Simulation summary

| Crystal | Method | Shortest interatomic distance to Fe at the top of the lowest hopping barrier [angstrom] | Adatom z coordinate at the saddle point of the easiest hop, with the clean surface's topmost atom at z = 0 [angstrom] | Bader charge at the saddle point of the lowest-barrier hop [e] | Magnitude of the Hirshfeld atomic spin population N↑ − N↓ of the adatom at the easiest hop's saddle point [Bohr magnetons] |
|---|---|---|---|---|---|
| a single In adatom on Fe(100) | RPBE | 2.69 | 2.04 | 0.12 | 0.04 |